Computed values

Ni₂CaSi₂ (I4/mmm)
functional: r2SCAN
mean ε2 over 800–2500 nm (interband only, no Drude term): 27